1. N2 Nb1 Y1 (No. 194): PBEsol+DMFT largest screened d-shell local moment in the paramagnetic phase 0.025 μ_B, largest unscreened (instantaneous) d-shell local moment 1.580 μ_B
2. Ag1 I4 Ni1 (No. 5), sheared by +4.5% between the [010] and [100] axes: PBEsol+DMFT largest screened d-shell local moment in the paramagnetic phase 0.458 μ_B, largest unscreened (instantaneous) d-shell local moment 1.052 μ_B, quasiparticle mass enhancement 1.410
3. Hf4 Ni1 P1 (No. 124): PBEsol+DMFT largest screened d-shell local moment in the paramagnetic phase 0.043 μ_B, largest unscreened (instantaneous) d-shell local moment 1.061 μ_B, quasiparticle mass enhancement 1.021
4. O6 Sc2 Sr1 Ti1 (No. 123), at the lattice parameters of SrSc2HfO6: PBEsol+DMFT largest screened d-shell local moment in the paramagnetic phase 0.000 μ_B, largest unscreened (instantaneous) d-shell local moment 1.180 μ_B